hybrid DFT (HSE06) gives SrNiAuZn in R3m (constrained to the SrNiCuZn lattice) a density of states within about 0.2 eV of the Fermi energy of 0.324 states/eV per atom and an average vF of 7.145 10⁵ m/s.
r2SCAN+SOC gives Pd₃In in Pm3̄m (under biaxial strain of +1.5% in the (111) plane, other dimensions fixed) a density of states within about 0.2 eV of the Fermi energy of 0.739 states/eV per atom, an average vF of 3.749 10⁵ m/s, a strain energy per atom of 7.729 meV per atom and a mean in-plane stress σ∥ (positive = tensile) of 4.944 GPa.
MS0 gives Mg₃Pd₃In in R3̄m a density of states within about 0.2 eV of the Fermi energy of 0.359 states/eV per atom.
rVV10 predicts that HgRhNiIn in F4̄3m has a density of states within about 0.2 eV of the Fermi energy of 0.675 states/eV per atom and an average vF of 4.338 10⁵ m/s.
HISS gives NiCuIn in Imma a density of states within about 0.2 eV of the Fermi energy of 0.270 states/eV per atom.
WC gives TaMo in Fd-3m a density of states within about 0.2 eV of the Fermi energy of 0.715 states/eV per atom and an average vF of 6.735 10⁵ m/s.
hybrid DFT (HSE06) gives SrRhSi in P4/nmm (constrained to the SrCoSi lattice) a density of states within about 0.2 eV of the Fermi energy of 0.399 states/eV per atom.
DFT (LDA) gives Cu₇Al in P6̄m2 (constrained to the Zn₇Al lattice) a density of states within about 0.2 eV of the Fermi energy of 0.301 states/eV per atom.
DFT (LDA) gives LuCoPO in P4/nmm (-1.5% biaxial strain parallel to (001)) a density of states within about 0.2 eV of the Fermi energy of 0.393 states/eV per atom, an electron spin polarization in an energy window around EF of 15.42 % and a largest single-site spin moment (m_max) of 0.363 μB.
BEEF-vdW gives VTe2 in P-3m1 (remark: doubtful: it relaxed to a cell whose proportions differ from the given one's by over 8%) a density of states within about 0.2 eV of the Fermi energy of 0.816 states/eV per atom, an average vF of 1.687 10⁵ m/s, an electron spin polarization in an energy window around EF of 73.94 % and a largest single-site spin moment (m_max) of 1.373 μB.
DFT-PBEsol gives AgCuAl4 in R-3m (on the lattice of RuCuAl4) a density of states within about 0.2 eV of the Fermi energy of 0.275 states/eV per atom, a Drude ħω_p (rms average over x, y and z) of 7.663 eV, a ħω_p,ab of 7.784 eV, an unscreened plasma frequency along c of 7.416 eV, a (ρλ)_avg over directions of 9.839 10⁻¹⁶ Ω m² and a ρ0λ within the basal plane of 9.481 10⁻¹⁶ Ω m².
DFT (r2SCAN) gives Pt2AuLi3 in P4/mmm (at 3 GPa) a density of states within about 0.2 eV of the Fermi energy of 0.279 states/eV per atom.
r2SCAN+SOC predicts that La₃Ga₂ in I4/mmm (-1.5% biaxial strain parallel to (001)) has a density of states within about 0.2 eV of the Fermi energy of 1.058 states/eV per atom, a strain energy per atom of 1.821 meV per atom and a mean in-plane stress σ∥ (positive = tensile) of -0.686 GPa.
DFT (r2SCAN) gives Cd₇Sn in Fm3̄m a density of states within about 0.2 eV of the Fermi energy of 0.336 states/eV per atom.
DFT-PBEsol predicts that MgLa₂Y in P4mm has a density of states within about 0.2 eV of the Fermi energy of 1.256 states/eV per atom, an average vF of 2.796 10⁵ m/s, a polycrystalline shear modulus in the Voigt-Reuss-Hill approximation of 21.18 GPa, a modulus of elasticity (Hill average) of 52.53 GPa, an elastic tensor component C11 of 59.99 GPa and an elastic tensor component C12 of 11.54 GPa.
DFT (r2SCAN) gives HfCuIn in P6₃mc a density of states within about 0.2 eV of the Fermi energy of 0.225 states/eV per atom.